We ran r2SCAN with HSE06 band edges on the c-BN(001)–TiSb₂ interface (remark: this method failed its lab check) and found that its ΦBn is 2.83 eV and its ΦBp is 2.96 eV.